rev-vdW-DF2 gives CN(ads) on Ru(10-15) (1.35 nm² cell) a work function for an areal density of 0.7 adsorbates per nm² of 4.96 eV, a Δq_Bader per adsorbate (mean, negative for electron gain) at 0.7 nm⁻² of -0.95 e, a work function for an areal density of 3.0 adsorbates per nm² of 5.26 eV, a Δq_Bader per adsorbate (mean, negative for electron gain) at 3.0 nm⁻² of -0.95 e, a work function for an areal density of 5.9 adsorbates per nm² of 5.55 eV and a Δq_Bader per adsorbate (mean, negative for electron gain) at 5.9 nm⁻² of -0.86 e.
rev-vdW-DF2//r²SCAN+rVV10 predicts that a bare Mo(110) surface (0.84 nm² cell) has an E_vac − EF of 4.78 eV.
r2SCAN gives a freestanding nanowire (growth direction [110], diameter 0.76 nm) of aluminum (Al) (Fm-3m) (8 atoms per repeat) (remark: this method missed its lab check on elements' work functions) an electron work function of 4.30 eV.
rev-vdW-DF2 gives an adlayer of CHC on Si-terminated C54-TiSi2(111) (1.36 nm² cell) (remark: the surface itself rearranges) a work function for an areal density of 4.4 adsorbates per nm² of 4.23 eV, a Δq_Bader per adsorbate (mean, negative for electron gain) at 4.4 nm⁻² of -2.26 e, a work function for an areal density of 5.9 adsorbates per nm² of 4.08 eV, a Δq_Bader per adsorbate (mean, negative for electron gain) at 5.9 nm⁻² of -2.19 e, a work function for an areal density of 7.3 adsorbates per nm² of 3.96 eV and a Δq_Bader per adsorbate (mean, negative for electron gain) at 7.3 nm⁻² of -2.25 e.
r²SCAN+rVV10 predicts that pseudomorphic Ni on Al(110) (1 monolayer) (remark: includes a change of the substrate itself; a form with a torn or sheared substrate is lower) has a work function, φ of 4.66 eV, a shortest distance between the first layer and substrate Al atoms of 2.26 Å, a magnitude of the topmost atomic layer's Hirshfeld magnetic moment per atom (spin only) of 0.00 μB and a surface-layer d-band centre with respect to the Fermi level of -1.60 eV.
r2SCAN gives a freestanding 0.77-nm-thick (100)-oriented thin film of iridium (Ir) (Fm-3m) (4 atomic layers, with 6.7 F atoms/nm² adsorbed in an ordered layer on the top face) (remark: this method missed its lab check on elements' work functions) a (Φ_top + Φ_bottom)/2 of 6.00 eV.
rev-vdW-DF2 gives CH-covered Si-terminated Mo3Si(110) (1.35 nm² cell) a work function for an areal density of 0.7 adsorbates per nm² of 4.66 eV, a Δq_Bader per adsorbate (mean, negative for electron gain) at 0.7 nm⁻² of -1.19 e, a work function for an areal density of 3.0 adsorbates per nm² of 4.53 eV, a Δq_Bader per adsorbate (mean, negative for electron gain) at 3.0 nm⁻² of -1.20 e, a work function for an areal density of 5.9 adsorbates per nm² of 4.33 eV and a Δq_Bader per adsorbate (mean, negative for electron gain) at 5.9 nm⁻² of -1.29 e.
rev-vdW-DF2 predicts that an atomic Cl adlayer on N-terminated ε-TaN(10-11) (1.12 nm² cell) (remark: the surface itself rearranges; lies above a mixture of thinner and denser layers in rev-vdW-DF2) has a work function for an areal density of 11.6 adsorbates per nm² of 5.70 eV and a Δq_Bader per adsorbate (mean, negative for electron gain) at 11.6 nm⁻² of -0.54 e.
PBEsol on rescaled r²SCAN geometries gives a freestanding 0.44-nm-thick (100)-oriented thin film of cobalt disilicide (CoSi2) (Fm-3m) (3 atomic layers, both faces Si-terminated) (remark: this method missed its lab check on elements' work functions) an electron work function of 4.66 eV.
RPBE on rescaled PBEsol geometries gives a freestanding 1.36-nm-thick (111)-oriented thin film of platinum (Pt) (Fm-3m) (6 atomic layers) (remark: this method missed its lab check on elements' work functions) an electron work function of 5.56 eV.
r²SCAN+rVV10 predicts that an inhibitor layer of pyrrole (bound by pyrrole → C4H4N* + ½ H2) on bare W(110) surface (1.48 nm² cell, 0.7 molecules per nm²) has a work function φ of 4.29 eV.
RPBE on rescaled PBEsol geometries gives a freestanding 0.74-nm-thick (11-20)-oriented thin film of cobalt (Co) (P63/mmc) (6 atomic layers) (remark: this method missed its lab check on elements' work functions) an electron work function of 4.17 eV.